Simulation summary

Q: What does r²SCAN give for interstitial H in amorphous InGaZnO4 (charge -1, as a hydroxyl whose O is bonded to Ga at 1.89 Å, Ga at 1.92 Å, with the next O 1.57 Å from H) (remark: a learned potential made the glass; this method's wavenumbers just missed their lab check)?
A: The harmonic wavenumber of the O–H stretching mode is 2931 cm^-1, the O–H bond length is 1.003 Å and the net atomic charge of H from Bader analysis is 0.62 e.